K2Sn2O3 (R-3m): calculated and measured properties

Density
- experiment: 3.98 g/cm³ (rhombohedral)
- calculated, LDA: 4.337 g/cm³
- calculated, HSE06+D3: 4.27 g/cm³